Computed values

Compound  Space group  System  Functional  Remark  Surface energy [J/m²]
Zn₂Au₂La  I4/mmm, tetragonal  (100) surface plane, 4.1 Å thin film  r²SCAN  -  1.12
LaBa₃O₄  I4/mmm, tetragonal  (100) surface plane, 8.0 Å thin film  r²SCAN  -  0.44
Al₂IrTi  I4̄m2, tetragonal  (100) surface plane, 5.8 Å thin film  MS-B86bl  doubtful: it includes the strain energy of another functional's geometry  1.93
HgCd₂Se₂Te  Imm2, orthorhombic  (010) surface plane, 11.1 Å thin film  optB86b-vdW  doubtful: it includes the strain energy of another functional's geometry  0.36
B₂PSb  R3m, rhombohedral  (112̄0) surface plane, 8.6 Å thin film  sX-LDA  doubtful: it includes the strain energy of another functional's geometry  1.34
AgGe₂As₃  Cc, monoclinic  (010) surface plane, 18.3 Å thin film  MACE-MPA-0 (machine-learned potential)  -  0.41
Ag₂MgTeSe₄  Imma, orthorhombic  (110) surface plane, 11.1 Å thin film  HSE06  doubtful: it includes the strain energy of another functional's geometry  0.25
ScFrSe₂  P6₃/mmc, hexagonal  (112̄0) surface plane, 6.0 Å thin film  r2SCAN+D3(BJ)+SOC  doubtful: it includes the strain energy of another functional's geometry  0.56
SnAu₂SrSe₄  I222, orthorhombic  (010) surface plane, 15.8 Å thin film  GGA-PBEsol  -  0.31
Sc4RhPd2Ga  R-3m  (10-10) surface, 4.0 Å film  GGA-PBEsol  -  1.57
BaN₃Cl  P2₁/m, monoclinic  (010) surface plane, 4.4 Å thin film  BEEF-vdW  doubtful: it includes the strain energy of another functional's geometry  0.28
GaAl2As3  Pmn21  (010) surface, 12.1 Å film  SevenNet-0 (machine-learned potential)  -  0.60
AlZnCuPd  F4̄3m, cubic  (110) surface plane, 10.6 Å thin film  PET-OMat-S (machine-learned potential)  -  1.10
ZnMn₂C  P6₃/mmc, hexagonal  (101̄0) surface plane, 7.3 Å thin film  GGA-PBEsol  -  2.55
ZnSrO₂  P3₁21, trigonal  (101̄0) surface plane, 6.5 Å thin film  r2SCAN+D3(BJ)  -  1.22
Al₂PdZr₂  P4/mbm, tetragonal  (100) surface plane, 19.4 Å thin film  SevenNet-l3i5 (machine-learned potential)  -  1.41
Au₆Pd₂Cr  C2/m, monoclinic  (100) surface plane, 11.5 Å thin film  GGA-PBEsol  not the ground state  1.30
Y4ScAg5  P4/mmm  (110) surface, 7.4 Å film  r²SCAN  -  1.11
Pt₆ScMg₈  R3̄, rhombohedral  (112̄0) surface plane, 7.7 Å thin film  GGA-PBEsol  -  1.44
Al₂IrLa  Cmcm, orthorhombic  (001) surface plane, 3.7 Å thin film  r²SCAN  -  1.48
Nb3W2Mo4  P-3m1  (10-10) surface, 7.8 Å film  PET-MAD-S 1.6 (machine-learned potential)  -  3.15
CuAg₇  P4/mmm, tetragonal  (110) surface plane, 8.1 Å thin film  PET-OMAD-S (machine-learned potential)  -  1.18
RhFeTi₄  P4/mmm, tetragonal  (110) surface plane, 8.5 Å thin film  r²SCAN  -  2.19
Cu₂CaSi  R3̄m, rhombohedral  (101̄0) surface plane, 7.1 Å thin film  r²SCAN  -  1.40